Task: estimate the PBEsol result for CoNi3Te4O4 (space group I4mm, #107).
Answer: magnetic moment per atom 0.10 μ_B/atom

Task: estimate the PBEsol result for Ca3S2Se (space group P-3m1, #164).
Answer: reciprocal of the direction-averaged inverse hole effective mass 0.469 m_0, Voigt–Reuss–Hill shear modulus 39.46 GPa, VRH Young's modulus 96.59 GPa, C11 108.1 GPa and C12 29.65 GPa

Task: estimate the HSE06 result for Y6Pd2LiZn3 (space group I4mm, #107).
Answer: calculated band-gap energy 0.00 eV

Task: estimate the r2SCAN result for kotulskite (PdTe) (space group P63/mmc).
Answer: DOS near EF (about ±0.2 eV) 0.517 states/eV per atom and mean carrier speed at the Fermi energy 5.781 10⁵ m/s

Task: estimate the PET-MAD-S 1.6 (machine-learned potential) result for ordered MgS0.5Se0.25Te0.25 (space group P4mm, #99).
Answer: min. optical phonon freq. at Γ (imag. as negative) 59.64 cm^-1

Task: estimate the HSE06 result for Fr2CsAgF6 (space group Fm-3m).
Answer: DOS near EF (about ±0.2 eV) 0.919 states/eV per atom

Q: What does rVV10+U give for Yb2BiTe (space group R-3m) (remark: doubtful: it relaxed to a cell whose proportions differ from the given one's by over 8%; 4f levels left out)?
A: The calculated band-gap energy is 0.00 eV.

Q: What does LDA give for Mo2GaC MAX phase (space group P63/mmc, #194)?
A: The min. optical phonon freq. at Γ (imag. as negative) is 84.64 cm^-1.